Computed values

compound & symmetry & functional & remark & result & experiment \\
\hline
YMnFeO$_{4}$ & P2/m & r²SCAN & - & largest atomic moment 3.81 μB; magnetisation 0.00 T; lead of parallel spins over the best other order -192 meV per magnetic atom & - \\
Na2AgI4 & P63/mmc & r²SCAN & the magnetic order is undecided & largest atomic moment 0.19 μB; magnetisation 0.00 T; size of the spin polarisation at Fermi level 0.0 %; lead of parallel spins over the best other order -2 meV per magnetic atom & - \\
GdLuPd$_{2}$ & Fm$\bar{3}$m & r²SCAN & - & largest atomic moment 7.09 μB; magnetisation 0.00 T; size of the spin polarisation at Fermi level 0.0 %; lead of parallel spins over the best other order -8 meV per magnetic atom & - \\
Na$_{2}$Cr$_{3}$Si$_{2}$O$_{8}$ & I4 & r2SCAN+U & - & largest atomic moment 3.09 μB; magnetisation 0.25 T; lead of parallel spins over the best other order -180 meV per magnetic atom & - \\
RbCrCl$_{3}$ & Pm$\bar{3}$m & r2SCAN+U+rVV10 & - & largest atomic moment 3.56 μB; magnetisation 0.38 T; size of the spin polarisation at Fermi level 100 %; lead of parallel spins over the best other order 94 meV per magnetic atom & - \\
Na2Co3Sb2O7 & P3 & r2SCAN+U & - & largest atomic moment 2.46 μB; magnetisation 0.00 T; lead of parallel spins over the best other order -36 meV per magnetic atom & - \\
FeRhIr & Cmcm & r²SCAN & - & largest atomic moment 3.21 μB; magnetisation 0.00 T; size of the spin polarisation at Fermi level 0.0 %; lead of parallel spins over the best other order -40.6 meV per magnetic atom & - \\
Y2Co9Ni6Cu2 & P63/mmc & r²SCAN & - & largest atomic moment 1.88 μB; magnetisation 0.87 T; size of the spin polarisation at Fermi level 44 %; lead of parallel spins over the best other order 70 meV per magnetic atom & - \\
LiEuGaS3 & Cmcm & r²SCAN & the magnetic order is undecided & largest atomic moment 6.85 μB; magnetisation 0.66 T; size of the spin polarisation at Fermi level 90 %; lead of parallel spins over the best other order 1 meV per magnetic atom & - \\
NaY$_{2}$FeO$_{6}$ & P2$_{1}$/c & PBE & - & largest atomic moment 2.21 μB; magnetisation 0.00 T; lead of parallel spins over the best other order -5.5 meV per magnetic atom & - \\
GdLuO3 & Cm & r²SCAN & the magnetic order is undecided & largest atomic moment 6.85 μB; magnetisation 0.40 T; lead of parallel spins over the best other order -2 meV per magnetic atom & - \\
PaHfRu$_{2}$ & Fm$\bar{3}$m & r²SCAN & the magnetic order is undecided & largest atomic moment 0.21 μB; magnetisation 0.08 T; size of the spin polarisation at Fermi level 25 %; lead of parallel spins over the best other order 1.7 meV per magnetic atom & - \\
AgNiF$_{6}$ & P$\bar{1}$ & r2SCAN+U & - & largest atomic moment 0.55 μB; magnetisation 0.00 T; lead of parallel spins over the best other order -4 meV per magnetic atom & - \\
CsVBr$_{3}$ & Pm$\bar{3}$m & r2SCAN+rVV10 & - & largest atomic moment 2.58 μB; magnetisation 0.00 T; lead of parallel spins over the best other order -45 meV per magnetic atom & CsVBr3 (CsNiCl3 type, P63/mmc): ordered moment 1.8 μB (for V, extrapolated to 0 K, neutron diffraction) \\
SrMn$_{2}$O$_{4}$ & C222$_{1}$ & r2SCAN+U+rVV10 & - & largest atomic moment 3.29 μB; magnetisation 0.00 T; lead of parallel spins over the best other order -20.8 meV per magnetic atom & - \\
Sc$_{2}$Co$_{3}$Si & P6$_{3}$/mmc & r²SCAN & - & largest atomic moment 1.44 μB; magnetisation 0.00 T; size of the spin polarisation at Fermi level 0.0 %; lead of parallel spins over the best other order -6 meV per magnetic atom & - \\
RbCo2F6 & F-43m & r2SCAN+U & - & largest atomic moment 3.11 μB; magnetisation 0.09 T; lead of parallel spins over the best other order -102.5 meV per magnetic atom & - \\
CuNi$_{3}$O$_{4}$ & Pm$\bar{3}$m & r²SCAN & - & largest atomic moment 1.58 μB; magnetisation 0.00 T; lead of parallel spins over the best other order -152 meV per magnetic atom & - \\
Hf$_{2}$Re$_{3}$Fe & P6$_{3}$/mmc & r²SCAN & - & largest atomic moment 2.68 μB; magnetisation 0.00 T; size of the spin polarisation at Fermi level 0.0 %; lead of parallel spins over the best other order -56 meV per magnetic atom & - \\
K3Ni2F10 & Pmmm & r2SCAN+U & the magnetic order is undecided & largest atomic moment 0.78 μB; magnetisation 0.05 T; size of the spin polarisation at Fermi level 100 %; lead of parallel spins over the best other order 0.0 meV per magnetic atom & - \\
Mn$_{2}$Nb(CN)$_{8}$ & P422 & r²SCAN & - & largest atomic moment 3.95 μB; magnetisation 0.25 T; lead of parallel spins over the best other order 153 meV per magnetic atom & - \\
KTcO(PO$_{4}$) & C2/c & r²SCAN & - & largest atomic moment 1.34 μB; magnetisation 0.00 T & - \\
Mn$_{2}$Ni$_{4}$RhCu & I4/mmm & PBE & - & largest atomic moment 3.22 μB; magnetisation 0.98 T; size of the spin polarisation at Fermi level 22 %; lead of parallel spins over the best other order 92 meV per magnetic atom & - \\
Hf3Ti3Sb2As & P-62m & r²SCAN & the magnetic order is undecided & largest atomic moment 0.22 μB; magnetisation 0.06 T; size of the spin polarisation at Fermi level 44 %; lead of parallel spins over the best other order 1.9 meV per magnetic atom & - \\